Computed values

crystal  symmetry  case  theory  result
orthorhombic Na₃IrO₄ (sodium iridium oxide)  Cmmm, #65  at 300 K  r²SCAN  a-axis κph within one 100 nm crystallite 3.5 W/m-K; phonon thermal conductivity in the b direction inside one 100 nm grain 3.4 W/m-K; lattice contribution to the thermal conductivity along c within one grain of size 100 nm 12 W/m-K
MgGeTeO6  P-31c  at 600 K  r²SCAN  phonon thermal conductivity 5.6 W/m-K; lattice thermal conductivity without isotope scattering 5.6 W/m-K; polycrystalline lattice thermal conductivity (100 nm grain size) 4.5 W/m-K; thermal diffusivity of the lattice 1.6 mm²/s; constant-volume heat capacity 3.46 MJ/(m³ K); heat-capacity-weighted anharmonic phonon linewidth as a percentage of frequency 2.7